{"compound": "NbSe", "space_group": "P4/nmm, no. 129", "method": "PBEsol", "remark": "doubtful", "mean Fermi velocity [10⁵ m/s]": 3.895}